Simulation summary

Si(001)-(2×1) with all other surface sites capped by H, reaction AsH2* + H* → AsH* + H2(g) (elimination from an adsorbed fragment; the group's H leaves with the other site's H) at neighbouring atoms of two dimers in one row (Si-AsH2 and Si-H), 2.36 nm² cell by RPBE//r2SCAN+rVV10 (remark: not checked against measurements; a spin crossing wasn't calculated; its electronic state is in doubt; the path's product lies well above the lowest; the saddle may be that of another motion) -> E_b,rev referenced to the adsorbed products 0.09 eV
SiO2 on Si(110), Si dangling bond (backed by three Si, a centre of the Pb family) near the interface, 0.7 Å into the Si from interface 2, total charge 0, reaction: Si• + HF → Si-F + H by LC-ωPBE (remark: one path at one site in one model; the released atom ends up bonded, not free; an end point may not be fully relaxed; more than one step, with one saddle converged; not checked against measurements) -> activation energy of the reverse reaction 1.14 eV
α-cristobalite SiO2(101) slab terminated by 4.9 single Si–OH groups per nm² of surface, etch step (*O)Si(CH3)3 + HF(g) + NH3(g) → *OH + NH3(g) + SiF(CH3)3(g) (HF breaking the last Si-O back bond, with NH3 as the proton's relay), 1.63 nm² cell by HSE06-D3(BJ)//r2SCAN+rVV10 with a ωB97M-V cluster correction (remark: r2SCAN+rVV10 missed its lab check on barriers; a higher saddle may lie on the way; a lower path may exist; other bonds change too; the saddle covers only a later part of the step; the saddle covers only part of the step) -> reverse activation barrier with respect to the adsorbed final state 0.90 eV
a Ge dangling bond (backed by three Si) near the interface of SiO2 on relaxed Si0.75Ge0.25(001), 0.5 Å into the Si0.75Ge0.25 from interface 2, total charge +1, reaction: Ge-H + H in a bond of the channel → bare Ge + H2 by r2SCAN meta-GGA (remark: one path at one site in one model; the same calculation in HSE06 missed its lab check) -> activation energy of the reverse reaction 0.83 eV
ordinary Si-O bond in the near-interface region of a-SiO2 on a-InGaZnO4, model 2, 2.1 Å into the amorphous SiO2 from interface 1, total charge 0, reaction: Si-O + a free H atom → Si• + H-O by RPBE (remark: one path at one site in one model; an end point may not be fully relaxed; a higher saddle may be missing; more than one step, with one saddle converged; the path dips below its end; not checked against measurements) -> activation energy of the reverse reaction 0.52 eV
near-interface Si dangling bond with three Si neighbours in HfO2/SiO2/Si(001), 0.6 Å into the Si from interface 4, the lower (001) face of Si against SiO2, total charge 0, reaction: Si• + HF → Si-F + H by LC-ωPBE (remark: one path at one site in one model; the released atom ends up bonded, not free; not checked against measurements) -> activation energy of the reverse reaction 1.52 eV
carbon dangling bond (C on a top-layer Si site, with three C neighbors) near the interface between SiO2 and the polar faces of 4H-SiC (model 4), 0.9 Å into the 4H-SiC from interface 1, the Si face, (0001), of 4H-SiC against SiO2, total charge +1, reaction: C-H + H in a bond of the channel → bare C + H2 by HSE06 hybrid DFT (remark: one path at one site in one model; the bonds that change differ from those named; this method missed its lab check) -> activation energy of the reverse reaction 0.84 eV
bare Mo(110), reaction WCl4* → WCl3* + Cl* (further dissociation; following WCl5 → WCl4* + Cl*; the grafted W is bonded to four Mo of the surface), 1.12 nm² cell by rev-vdW-DF2//r2SCAN+rVV10 (remark: not checked against measurements; other bonds change too) -> reverse reaction barrier 0.59 eV
bare AlN(0001) with a (2×2) Al adatom reconstruction, reaction SiH4(g) → SiH3* + H* (dissociative adsorption; SiH3 goes to the Al adatom and H to the Al rest atom) at an adatom and the nearest rest atom (bare Al and bare Al), 1.00 nm² cell by rev-vdW-DF2//r2SCAN+rVV10 (remark: r2SCAN+rVV10 missed its lab check on barriers; other bonds change too; the product isn't quite the equation's) -> reverse barrier (from an intermediate) 1.14 eV
Si(001)-(2×1) with all other surface sites capped by H, reaction BH2* + H* → BH* + H2(g) (elimination from an adsorbed fragment; the group's H leaves with the other site's H) at neighbouring atoms of two dimers in one row (Ge-BH2 and Ge-H), 2.36 nm² cell by rev-vdW-DF2//r2SCAN+rVV10 (remark: not checked against measurements; a lower path may exist; other bonds change too; the path's product lies well above the lowest; the surface rearranged as it relaxed) -> E_b,rev referenced to the adsorbed products 0.93 eV
O vacancy near the interface of amorphous Al2O3 on cubic bixbyite In2O3(001), 4.7 Å into the bixbyite In2O3 from interface 1, total charge 0, reaction: the O vacancy + H2 → 2 H on its cations by HSE06 hybrid DFT (remark: one path at one site in one model; an end point may not be fully relaxed; not checked against measurements) -> activation energy of the reverse reaction 1.40 eV
an N dangling bond (backed by two Si and one Ga) near the interface of Si3N4 on the polar faces of GaN, 1.1 Å into the amorphous Si3N4 from interface 1, the Ga face, (0001), of GaN against Si3N4, total charge 0, reaction: N• + H2 → N-H + H by HISS (remark: one path at one site in one model; the released atom ends up bonded, not free; an end point may not be fully relaxed; more than one step, with one saddle converged; the path dips below its end; the products have a lower arrangement; not checked against measurements) -> activation energy of the reverse reaction 1.24 eV
regular Zn-O bond near the a-Al2O3/a-InGaZn4O7 interface, 0.1 Å into the amorphous InGaZn4O7 from interface 2, total charge 0, reaction: Zn-O + H2O → Zn-OH + H-O by HSE06 hybrid DFT (remark: one path at one site in one model; the bonds that change differ from those named; an end point may not be fully relaxed; more than one step, with one saddle converged; the path dips below its end; not checked against measurements) -> activation energy of the reverse reaction 0.68 eV
regular Ga-O bond near the a-HfO2/a-InGa3Zn2O8 interface, 1.6 Å into the amorphous InGa3Zn2O8 from interface 2, total charge 0, reaction: among the atoms of Ga-O + H2, a step that breaks Ga-O, In-O, In-O, Hf-O, Hf-H and H-H and forms In-H, O-Hf and O-H by HSE06 hybrid DFT (remark: one path at one site in one model; a more direct path may be much lower; the products have a lower arrangement; not checked against measurements) -> activation energy of the reverse reaction 0.24 eV